DFT results

formula & space group & functional & D(E$_{F}$) [per eV per atom] \\
\hline
AuAgBa$_{5}$ & P2$_{1}$/m, no. 11 & DFT (r2SCAN) & 0.89 \\
AuMo$_{4}$Ta$_{5}$ & P4/mmm, no. 123 & DFT (r2SCAN) & 0.83 \\
IrNiLa$_{2}$ & Amm2, no. 38 & DFT (r2SCAN) & 0.59 \\
PtTaSi & P$\bar{6}$2m, no. 189 & DFT (r2SCAN) & 0.52 \\
Cu$_{5}$P & C2/m, no. 12 & DFT (r2SCAN) & 0.32 \\
Ga$_{2}$CuSc$_{3}$ & P4/mmm, no. 123 & DFT (r2SCAN) & 0.52 \\
SnZnLaH & P4/nmm, no. 129 & DFT (r2SCAN) & 0.083 \\
AuAg$_{4}$La & F$\bar{4}$3m, no. 216 & DFT (r2SCAN) & 0.42 \\
SnCu$_{2}$Sr & R$\bar{3}$m, no. 166 & DFT (r2SCAN) & 0.27 \\
Sc$_{3}$Sb$_{2}$Se & Immm, no. 71 & DFT (r2SCAN) & 0.37 \\
AgRh$_{4}$La$_{6}$ & Cmcm, no. 63 & DFT (r2SCAN) & 0.56 \\
TiZr$_{2}$Se$_{4}$ & C2/m, no. 12 & DFT (r2SCAN) & 0.38 \\